Calculated properties

| compound | case | method | remark | result |
|---|---|---|---|---|
| second saddle point along the reaction coordinate for In–O cleavage by H₂PO₄⁻ in water (In₂O₃ modeled as an In(OH)₂(H₂O)-OIn(OH)₂(H₂O) cluster) | 3 further explicit waters, etchant at 1 mol/L, a path on which the metal first binds the new group; at this point: In-O forms and H transfer | B3LYP-D4/C-PCM | - | d(In–O) for the bond to the leaving group 2.203 Å; magnitude of the imaginary wavenumber 583 cm^-1; length of the partially formed In-O bond 2.371 Å; angle between the incoming and leaving groups at the reaction center 93 deg |
| gaseous In(dmae) | dmae: 2-dimethylaminoethoxo | PBE0-D3(BJ) | - | In-O bond distance, center to ligand 2.074 Å; In-N bond distance, center to ligand 2.593 Å; central In atomic charge from intrinsic atomic orbitals 0.41 e; central-atom In charge from Bader charge analysis 0.67 e |
| the transition state in the aqueous cleavage of the In-O bond of In(OH)2(H2O)-OIn(OH)2(H2O) (a cluster model of In2O3) by water (helped by NH3) | 3 further explicit waters, etchant at 1 mol/L, hydrolysis; at this point: In-O breaks | B3LYP-D4/C-PCM | - | d(In–O) for the bond to the leaving group 3.196 Å; magnitude of the imaginary wavenumber 85 cm^-1 |
| first intermediate in the aqueous cleavage of the In-O bond of In(OH)2(H2O)-OGa(OH)2(H2O) (a cluster model of an oxide of In, Ga, Zn or Sn, such as IGZO or ITO) by H3PO4 | 3 further explicit waters, etchant at 1 mol/L, a path on which the metal first binds the new group; at this point: with the bond whole and a new group other than water on the metal | B3LYP-D4/C-PCM | - | d(In–O) for the bond to the leaving group 2.155 Å |
| second transition state in the aqueous cleavage of the In-O bond of In(OH)2(H2O)-OZn(OH)(H2O)2 (a cluster model of an oxide of In, Ga, Zn or Sn, such as IGZO or ITO) by HF2⁻ | 3 further explicit waters, etchant at 1 mol/L, a path on which the metal first binds the new group; at this point: In-F forms | B3LYP-D4/C-PCM | - | d(In–O) for the bond to the leaving group 2.172 Å; magnitude of the imaginary wavenumber 79 cm^-1; length of the partially formed In-F bond 3.042 Å; angle between the incoming and leaving groups at the reaction center 88 deg |
| second intermediate in the aqueous cleavage of the In-O bond of In(OH)2(H2O)-OSn(OH)3 (a cluster model of an oxide of In, Ga, Zn or Sn, such as IGZO or ITO) by oxalic acid | 3 further explicit waters, etchant at 1 mol/L, a path on which the metal first binds the new group; at this point: with the bond whole and a new group other than water on the metal | B3LYP-D4/C-PCM | - | d(In–O) for the bond to the leaving group 2.202 Å |
| second TS of aqueous In–O bond scission by the HF/H₃O⁺ pair in In(OH)F(H₂O)-OIn(OH)₂(H₂O) (a molecular model of In₂O₃) | 3 further explicit waters, etchant at 1 mol/L, its parts already together, a path on which the metal first binds the new group; at this point: In-O breaks | B3LYP-D4/C-PCM | - | d(In–O) for the bond to the leaving group 3.043 Å; magnitude of the imaginary wavenumber 106 cm^-1 |
| transition state in the aqueous cleavage of the In-O bond of In(OH)2(H2O)-OSi(OH)3 (a cluster model of a silicate of In) by water | 3 further explicit waters, in pure water, hydrolysis; at this point: In-O breaks | B3LYP-D4/C-PCM | - | d(In–O) for the bond to the leaving group 2.914 Å; magnitude of the imaginary wavenumber 73 cm^-1 |
| TS1 for In-O cleavage of In(OH)F(H₂O)-OIn(OH)₂(H₂O) (In₂O₃ cluster model) by HF + H₃O⁺ in aqueous solution | 3 further explicit waters, etchant at 1 mol/L, its parts already together, a path on which the metal first binds the new group; at this point: In-F forms | B3LYP-D4/C-PCM | - | d(In–O) for the bond to the leaving group 2.134 Å; magnitude of the imaginary wavenumber 107 cm^-1; length of the partially formed In-F bond 2.840 Å; angle between the incoming and leaving groups at the reaction center 86 deg |
| second TS of aqueous In–O bond scission by the HF/H₃O⁺ pair in InF₂(H₂O)-OIn(OH)₂(H₂O) (a molecular model of In₂O₃) | 3 further explicit waters, etchant at 1 mol/L, its parts already together, a path on which the metal first binds the new group; at this point: In-O breaks | B3LYP-D4/C-PCM | - | d(In–O) for the bond to the leaving group 3.057 Å; magnitude of the imaginary wavenumber 94 cm^-1 |
| gaseous In(thd) | thd: 2,2,6,6-tetramethyl-3,5-heptanedionato | PBE0-D3(BJ) | - | In-O bond distance, center to ligand 2.225 Å; central In atomic charge from intrinsic atomic orbitals 0.51 e; central-atom In charge from Bader charge analysis 0.76 e |
| gaseous In(OH) | name: hydroxoindium | ωB97X-D3(BJ) | - | indium–oxygen distance 2.017 Å |
| gaseous In(OMe)3 | - | PBE0-D3(BJ) | - | In-O bond distance, center to ligand 1.973 Å; central In atomic charge from intrinsic atomic orbitals 1.39 e; central-atom In charge from Bader charge analysis 1.83 e |
| the second transition state in the aqueous cleavage of the In-O bond of [In(OH)3-OSi(OH)3]⁻ (a cluster model of a silicate of In) by HCl | 3 further explicit waters, etchant at 1 mol/L, its parts already together, a path on which the metal first binds the new group; at this point: 2 H transfers | B3LYP-D4/C-PCM | - | d(In–O) for the bond to the leaving group 2.210 Å; magnitude of the imaginary wavenumber 325 cm^-1 |
| the second transition state in the aqueous cleavage of the In-O bond of In(OH)2(H2O)-OSi(OH)3 (a cluster model of a silicate of In) by F⁻ | 3 further explicit waters, etchant at 1 mol/L, a path on which the metal first binds the new group; at this point: 2 H transfers | B3LYP-D4/C-PCM | - | d(In–O) for the bond to the leaving group 2.244 Å; magnitude of the imaginary wavenumber 242 cm^-1 |
| transition state in the aqueous cleavage of the In-O bond of [In(OH)3-OSi(OH)3]⁻ (a cluster model of a silicate of In) by OH⁻ | 3 further explicit waters, etchant at 1 mol/L, hydrolysis; at this point: In-O breaks | B3LYP-D4/C-PCM | continuum solvation is poor at so high a charge | d(In–O) for the bond to the leaving group 3.080 Å; magnitude of the imaginary wavenumber 78 cm^-1 |
| intermediate in the aqueous cleavage of the In-O bond of In(OH)2(H2O)-OSn(OH)3 (a cluster model of an oxide of In, Ga, Zn or Sn, such as IGZO or ITO) by HCl | 3 further explicit waters, etchant at 1 mol/L, its parts already together, a path on which the metal first binds the new group; at this point: with the bond whole and a new group other than water on the metal | B3LYP-D4/C-PCM | - | d(In–O) for the bond to the leaving group 2.189 Å; In–Cl distance to the incoming group 2.489 Å; ∠(new bond, bond to LG) 89 deg |
| In₂O₃ model cluster In(OH)₂(H₂O)-OIn(OH)₂(H₂O) at the second transition state of its indium–oxygen bond scission by NH₃ in aqueous medium | 3 further explicit waters, etchant at 1 mol/L, a path on which the metal first binds the new group; at this point: In-O breaks | B3LYP-D4/C-PCM | - | d(In–O) for the bond to the leaving group 2.953 Å; magnitude of the imaginary wavenumber 111 cm^-1 |